Simulation summary

Within SevenNet-l3i5 (machine-learned potential), TaNbVN3 in P3m1 is found to have an elastic constant C44 of 87.69 GPa.

In3Ga4Sb2As5 in R3m was studied in PET-OMAD-S (machine-learned potential), where its elastic constant C44 equals 23.49 GPa, its Poisson's ratio (Hill average) equals 0.284, its Vickers hardness (empirical estimate) equals 3.933 GPa, its longitudinal speed of sound in a polycrystal equals 3.963 km/s, its transverse speed of sound in a polycrystal equals 2.176 km/s and its elastic Debye temperature equals 241.4 K.